Calculated properties

| Formula | Space group | Method | Result |
|---|---|---|---|
| monoclinic VZrCa2O6 | No. 12 | r2SCAN+U | elastic stiffness constant C11 305 GPa; elastic stiffness constant C12 90.5 GPa; elastic stiffness constant C13 138 GPa; elastic stiffness constant C22 293 GPa; elastic stiffness constant C23 117 GPa; elastic stiffness constant C33 314 GPa |
| monoclinic CuAg2SrF6 | No. 14 | DFT (r2SCAN) | elastic stiffness constant C46 5.9 GPa |
| monoclinic Co4Zr5 | No. 12 | DFT (r2SCAN) | elastic stiffness constant C46 10.6 GPa |
| orthorhombic Li2OHCl | No. 62 | DFT (r2SCAN) | elastic stiffness constant C11 32.3 GPa; elastic stiffness constant C12 7.2 GPa; elastic stiffness constant C13 25.0 GPa; elastic stiffness constant C22 61.3 GPa; elastic stiffness constant C23 11.2 GPa; elastic stiffness constant C33 34.2 GPa |
| tetragonal Ru2NbTa | No. 123 | DFT (r2SCAN) | elastic stiffness constant C11 436 GPa; elastic stiffness constant C12 142 GPa; elastic stiffness constant C13 182 GPa; elastic stiffness constant C33 355 GPa; elastic stiffness constant C44 74.4 GPa; elastic stiffness constant C66 73.2 GPa |
| triclinic C20H20MnN2O8 | No. 2 | r2SCAN+rVV10 | elastic stiffness constant C45 -4.8 GPa; elastic stiffness constant C46 -1.0 GPa; elastic stiffness constant C56 -0.6 GPa |
| tetragonal AuLa5Te4 | No. 87 | r2SCAN+rVV10 | elastic stiffness constant C11 120 GPa; elastic stiffness constant C12 41.6 GPa; elastic stiffness constant C13 16.9 GPa; elastic stiffness constant C33 147 GPa; elastic stiffness constant C44 16.2 GPa; elastic stiffness constant C66 29.5 GPa |
| triclinic In2(C2O4)(SeO3)2·4H2O | No. 2 | r2SCAN+rVV10 | elastic stiffness constant C44 16.6 GPa; elastic stiffness constant C55 14.8 GPa; elastic stiffness constant C66 10.1 GPa; elastic stiffness constant C14 -6.5 GPa; elastic stiffness constant C15 -1.2 GPa; elastic stiffness constant C16 12.3 GPa |
| orthorhombic AgPt3La4 | No. 25 | DFT (r2SCAN) | elastic stiffness constant C44 28.9 GPa; elastic stiffness constant C55 11.6 GPa; elastic stiffness constant C66 24.6 GPa |
| Ta2WRh | P4/mmm | DFT (r2SCAN) | elastic stiffness constant C11 374 GPa; elastic stiffness constant C12 220 GPa; elastic stiffness constant C13 177 GPa; elastic stiffness constant C33 400 GPa; elastic stiffness constant C44 80.2 GPa; elastic stiffness constant C66 75.4 GPa |
| monoclinic Zn2PtCa2 | No. 12 | DFT (r2SCAN) | elastic stiffness constant C11 69.5 GPa; elastic stiffness constant C12 39.2 GPa; elastic stiffness constant C13 25.5 GPa; elastic stiffness constant C22 75.3 GPa; elastic stiffness constant C23 47.2 GPa; elastic stiffness constant C33 77.7 GPa |
| rhombohedral FeSn3P6O24 | No. 146 | r2SCAN+U | elastic stiffness constant C11 99.4 GPa; elastic stiffness constant C12 17.9 GPa; elastic stiffness constant C13 38.9 GPa; elastic stiffness constant C33 74.2 GPa; elastic stiffness constant C44 47.8 GPa; elastic stiffness constant C14 -8.5 GPa |
| orthorhombic Al2IrCa | No. 63 | DFT (r2SCAN) | elastic stiffness constant C11 161 GPa; elastic stiffness constant C12 14.5 GPa; elastic stiffness constant C13 66.3 GPa; elastic stiffness constant C22 89.3 GPa; elastic stiffness constant C23 29.6 GPa; elastic stiffness constant C33 130 GPa |
| tetragonal Ga4ZnNi3La2 | No. 115 | DFT (r2SCAN) | elastic stiffness constant C11 159 GPa; elastic stiffness constant C12 49.3 GPa; elastic stiffness constant C13 92.3 GPa; elastic stiffness constant C33 115 GPa; elastic stiffness constant C44 37.2 GPa; elastic stiffness constant C66 9.2 GPa |
| rhombohedral AuPd2Ca | No. 166 | DFT (r2SCAN) | elastic stiffness constant C11 168 GPa; elastic stiffness constant C12 82.5 GPa; elastic stiffness constant C13 77.2 GPa; elastic stiffness constant C33 198 GPa; elastic stiffness constant C44 31.5 GPa; elastic stiffness constant C14 9.6 GPa |
| tetragonal GaMoTi | No. 139 | DFT (r2SCAN) | elastic stiffness constant C11 205 GPa; elastic stiffness constant C12 187 GPa; elastic stiffness constant C13 90.6 GPa; elastic stiffness constant C33 321 GPa; elastic stiffness constant C44 52.5 GPa; elastic stiffness constant C66 151 GPa |